{"compound": "HfPd4Au4", "space_group": "I4/mmm", "method": "PET-MAD-S 1.6 (machine-learned potential)", "ΔEf [eV atom⁻¹]": -0.44}
{"compound": "calcium yttrium oxide CaY2O4", "space_group": "Cmcm, No. 63", "method": "DFT-r2SCAN", "remark": "doubtful", "orientationally averaged effective hole mass (harmonic average) [m₀]": 1.365}
{"compound": "intermetallic YCuIn", "space_group": "P-62m, No. 189", "method": "DFT-PBEsol", "near-Fermi-level density of states (DOS, window half-width ≈ 0.4 eV) [states/eV per atom]": 0.512}
{"compound": "niobium rhodium arsenide Nb4Rh5As5", "space_group": "C2, No. 5", "system": "Fe replacing Rh (7-fold site), 1 in 10", "method": "LDA+U", "total spin magnetic moment of the cell [Bohr magnetons]": 1, "largest local magnetic moment (spin contribution) [Bohr magnetons]": 1.815}
{"compound": "Ge3O4", "system": "(010) film, about 12 Å thick", "method": "DFT-HSE06", "valence band maximum below the vacuum level [eV]": 6.34}
{"compound": "Ta3W", "space_group": "P4/mmm", "system": "neutral Ta vacancy (next to 8 Ta), 32-atom cell, W-rich", "method": "DFT-PBEsol", "defect formation enthalpy ΔHf [eV]": 2.83}
{"compound": "intermetallic Mg2In7(0001) surface", "space_group": "P-31m, No. 162", "system": "14.4 Å film", "method": "HSEsol", "remark": "doubtful", "near-Fermi-level density of states (DOS, window half-width ≈ 0.2 eV) [states/eV per atom]": 0.361}
{"compound": "yttrium silicide Y3Si2", "space_group": "P4/mbm, No. 127", "system": "La replacing Y (4-fold site), 1 in 18", "method": "MS-PBEl", "remark": "doubtful: it includes the strain energy of another functional's geometry", "ΔE_sub [eV]": 0.77}